Computed values

| compound | symmetry | system | functional | remark | result |
|---|---|---|---|---|---|
| C4 Ca1 Co4 Sr1 | I422 | - | PBEsol+DMFT | - | largest local d moment surviving at long times in the paramagnet 0.114 Bohr magnetons; instantaneous d-shell moment (maximum over sites) 1.367 Bohr magnetons; quasiparticle mass enhancement factor m*/m_b 1.196 |
| Ir12Co2Ni | I4/m | +0.8% biaxial strain in the (001) plane | PBEsol+DMFT | - | largest local d moment surviving at long times in the paramagnet 0.548 Bohr magnetons; instantaneous d-shell moment (maximum over sites) 1.582 Bohr magnetons; quasiparticle mass enhancement factor m*/m_b 1.275 |
| Co1 Ge2 Hf1 | P4/nmm | - | PBEsol+DMFT | - | largest local d moment surviving at long times in the paramagnet 0.191 Bohr magnetons; instantaneous d-shell moment (maximum over sites) 1.406 Bohr magnetons; quasiparticle mass enhancement factor m*/m_b 1.248 |
| Mn2 Ni1 Pd1 Pt2 Ru2 | C2/m | - | PBEsol+DMFT | - | largest local d moment surviving at long times in the paramagnet 3.419 Bohr magnetons; instantaneous d-shell moment (maximum over sites) 3.631 Bohr magnetons |
| Ag1 Cu1 Ni1 Sn1 | Pmmm | - | PBEsol+DMFT | - | largest local d moment surviving at long times in the paramagnet 0.062 Bohr magnetons; instantaneous d-shell moment (maximum over sites) 0.935 Bohr magnetons; quasiparticle mass enhancement factor m*/m_b 1.216 |
| Fe1 S1 | P-6m2 | - | PBEsol+DMFT | not the ground state | largest local d moment surviving at long times in the paramagnet 1.839 Bohr magnetons; instantaneous d-shell moment (maximum over sites) 2.391 Bohr magnetons; quasiparticle mass enhancement factor m*/m_b 3.806 |
| N2 O3 V1 Zr4 | R-3m | - | PBEsol+DMFT | - | largest local d moment surviving at long times in the paramagnet 2.405 Bohr magnetons; instantaneous d-shell moment (maximum over sites) 2.633 Bohr magnetons |
| L12-ordered Fe3Pt | - | uniaxial [110] strain of +4.5% | PBEsol+DMFT | - | largest local d moment surviving at long times in the paramagnet 2.370 Bohr magnetons; instantaneous d-shell moment (maximum over sites) 2.681 Bohr magnetons |